Compound & Space group & System & Functional & Remark & Result \\
\hline
RuPt & Pm-3m & - & mBEEF & - & volume per atom 14 Å^3/atom \\
Li$_7$O$_2$Cl$_3$ & I4/mmm & - & DFT (r2SCAN) & - & electron effective mass 0.59 m_0 \\
ZrTiPbN2 & Cmcm & - & hybrid DFT (HSE06) & - & ΔE$_f$ -1.0 eV per atom \\
Sc$_4$PdPt$_3$Zn$_2$ & Cm & - & DFT (PBEsol) & - & volume per atom 18 Å^3/atom \\
KYSSe & R3m & - & PBEsol+D3(BJ)+SOC & - & wavenumber of the lowest-lying optical phonon at the Brillouin zone centre (negative if imaginary) 116.5 cm-1 \\
Sc$_2$SiTe & R-3m & -1% biaxial strain in the (10-10) plane & hybrid DFT (HSE06) & without LO-TO splitting & top zone-centre optical mode 323 cm-1 \\
Zr$_4$V$_2$C$_3$ & P31m & on the lattice of Nb4V2C3 & SCAN & - & density of states N(E) averaged over approximately E$_F$ ± 0.2 eV 0.692 states/eV per atom \\
Zr$_6$GaAl & P-6m2 & - & DFT (r2SCAN) & - & density of states N(E) averaged over approximately E$_F$ ± 0.2 eV 0.798 states/eV per atom \\
MgZn$_5$Se$_6$ & P3m1 & - & AM05 & - & electron effective mass 0.11 m_0 \\
MgTiNi$_2$ & Fm-3m & - & EAM (force field) & without LO-TO splitting & top zone-centre optical mode 346 cm-1 \\
CaCrMnP$_2$ & I-4m2 & - & hybrid DFT (HSE06) & doubtful: it relaxed to a cell whose proportions differ from the given one's by over 8% & ΔE$_f$ -0.6 eV per atom \\
SrCuZn$_2$Ga & Imm2 & - & DFT (PBEsol) & - & bulk modulus 64 GPa \\
AgAl$_3$Bi$_2$Te$_2$ & P-4m2 & - & DFT (PBEsol) & - & wavenumber of the lowest-lying optical phonon at the Brillouin zone centre (negative if imaginary) 31.93 cm-1; directionally averaged lattice thermal conductivity κ$_L$ at 300 K 3.847 W/(m·K); phonon thermal conductivity κ$_{ph}$ in the plane normal to c at 300 K 4.583 W/(m·K); κ$_l$,avg (300 K, no isotope scattering) 3.869 W/(m·K) \\
IrB & P6$_3$/mmc & - & SOGGA & without LO-TO splitting & top zone-centre optical mode 699 cm-1 \\
LaY2O4I & P4/mmm & - & mBEEF & doubtful & hole effective mass m$_h$* harmonically averaged over directions 1.604 m_0 \\
Zn$_4$SeTe$_3$ & I-42m & - & DFT (PBEsol) & doubtful & relative permittivity ε$_r$ (electronic contribution, averaged over directions) 8.768; directionally averaged long-wavelength refractive index 2.961 \\